compound  space group  system  experiment  theory  remark  calculated band gap [eV]
NiAu2  -  film, in (001) orientation,, roughly 13 Å in thickness, outermost Au sites occupied by Pd  -  LDA  -  0.00
InGa2BAs4  R3m, No. 160  (11-20) slab, 7.8 Å thick layer  -  PBEsol  -  0.80
In3GaAl4N2P6  Cm, No. 8  -  -  HSE06  -  0.00
Ag6Al  -  film, in (101) orientation,, t_film ≈ 9 Å, surface ∥ parent {771}_cubic, outermost Ag → Cu  -  HSE06  -  0.00
AgAl3  P4/nmm, No. 129  (110) slab, 10.2 Å thick layer  -  optB86b-vdW  -  0.00
CoNi2Te2  Ibam, No. 72  (010) slab, 5.2 Å thick layer  -  r2SCAN+rVV10  -  0.00
AcZnPO  P4/nmm, No. 129  (100) slab, 10.2 Å thick layer  -  HISS  -  1.90
RbCo3O6  -  film, in (010) orientation,, around 13 Å in thickness, indices relative to the ordered structure's axes  -  HSE06  -  0.00
Ti4Fe2As3  Amm2, No. 38  (010) slab, 11.1 Å thick layer  -  PBEsol  -  0.00
Au4InGa2  R-3m  (10-11) surface, 7.3 Å film  -  HISS  -  0.00
Mg3SnSe4  I-42m, No. 121  -  -  HSE06  -  1.64
VSi2O6  C2/c  (001) surface, 10.0 Å film  -  HSE06  doubtful: the run may have ended in a false, metastable or unconverged electronic or spin state  0.00
MoN  Pm-3m  -  MoN (hexagonal, ordered, P63mc): band gap = 0 eV (a metal, no gap)  TM  -  0.00
YFBr2  P63/mmc, No. 194  2D slab, thickness 1 layer  -  HSE12s  -  5.32
dipotassium ditelluride  P63/mmc, No. 194  (11-20) slab, 11.1 Å thick layer  -  LDA  -  0.69
ZrSi2O6  C2/c, No. 15  (001) slab, 10.2 Å thick layer  -  PBEsol  -  3.86